Computed values

- Y₃Rh₄Zn₄ (Immm): r2SCAN meta-GGA plasma energy 3.56 eV, root-mean-square Fermi velocity 4.56 ×10⁵ m/s, electrical resistivity times electron MFP 19.2 ×10⁻¹⁶ Ω m², smallest principal plasma frequency 2.85 eV, ωp,max 4.22 eV, ρλ product along the best axis 13.5 ×10⁻¹⁶ Ω m²